the study of doping limits (r²SCAN, against HSE06's band edges) predicts that Ba3Sr6Mg6Cu6As4P8 (#12) has an n-type doping limit below the conduction band minimum of 0.03 eV and a p-type doping limit above the VBM of -1.05 eV.
r²SCAN+rVV10 predicts that ordered Hg0.25Zn0.75Se (#215) has a calculated energy gap of 1.09 eV.
DFT (r2SCAN) predicts that the Na3Ca2SbO6(1 0 3) surface (#70) has an E_vac − E_VBM of 4.51 eV.
DFT (r2SCAN) predicts that the magnesium chromium nitride Mg2Cr3N5 (#166) has a B_0 of 226 GPa.
DFT (r2SCAN) gives the lithium bismuth niobium oxide Li4BiNb3O12 (#146) a magnetic moment of 0.00 μ_B/atom.
HSE06 with spin-orbit coupling predicts that GaB4As5 (I-4) has a calculated energy gap of 1.69 eV.
r²SCANh predicts that Sr16PdSn7O32 (P2/m) has a calculated energy gap of 3.17 eV.
DFT (r2SCAN) gives NaCl-type yttrium monotelluride a magnetic moment of 0.00 μ_B/atom.
r²SCAN+rVV10 gives the yttrium bismuth telluride Y8Bi7Te9 (#25) a B_0 of 63 GPa.
DFT (r2SCAN) predicts that GaZr4P2Se4 (#10) has a magnetic moment of 0.00 μ_B/atom.
DFT (r2SCAN) predicts that a neutral missing oxygen atom in Pb2Ru2O7 pyrochlore (oxygen chemical potential at its upper limit) has a defect formation energy of -1.25 eV.
DFT (r2SCAN) gives CsTl3Zn2B4O10 (#2) a mean atomic volume of 16.0 Å3/atom.
DFT (r2SCAN) predicts that the (1 0 0) facet of magnesium zinc vanadium sulfide Mg11Zn4VS16 (#139) has a surface energy σ of 0.42 J m⁻².
DFT (r2SCAN) predicts that the lutetium bismuth antimonide Lu4BiSb3 (#221) has a mean atomic volume of 28.5 Å3/atom.
RPBE gives the beta-NaFeO2-type magnesium silicon nitride(1 0 0) surface (slab: large) an adsorption energy of atomic chlorine at the GGA-RPBE level of -1.16 eV, an E_ads of OH (RPBE) of -0.98 eV and a RPBE adsorption energy of Cl relative to that of OH of -0.18 eV.
DFT (r2SCAN) predicts that the (0 1 0) facet of strontium gallium oxide Sr3GaO (#74) has a surface energy σ of 0.61 J m⁻².
DFT (r2SCAN) gives NaLiNi2Ga3 intermetallic (#160) a B_0 of 46 GPa.
DFT (r2SCAN) predicts that Sr5Ga2Ge (I4/mcm) has a B_0 of 28 GPa.
DFT (r2SCAN) gives a neutral missing silver atom in Ag3AsSe4 (#121) a ΔM_tot per vacancy of 0.00 μ_B.
DFT (r2SCAN) gives SrLaAlTiO6 (#99) a theoretical density of 5.78 g/cc, an energy above the convex hull of competing phases of 15 meV per atom and an E_coh per atom of 6.62 eV/atom.
r²SCAN+rVV10 predicts that SnMoO4F2 (P-1) has a theoretical density of 5.29 g/cc, an energy above the convex hull of competing phases of 26 meV per atom and an E_coh per atom of 5.03 eV/atom.
DFT-PBEsol predicts that the actinium hafnium nitride AcHf2N3 (#164) has a weighted surface energy of the Wulff shape of 1.32 J m⁻², a largest {hkl} Wulff area fraction of 38 %, an ECS flatness of 1.01, an elongation of the equilibrium morphology of 1, a particle sphericity from the Wulff construction of 0.89 and a formation energy ΔE_f for a 5 nm crystallite of -1.489 eV/atom.
r²SCAN+rVV10 gives the (11-21) surface of Ca5As3 (P63/mcm) a surface energy σ of 0.87 J m⁻².
r²SCAN+rVV10 predicts that the magnesium hafnium bromide MgHfBr6 (#163) has a magnetic moment of 0.00 μ_B/atom.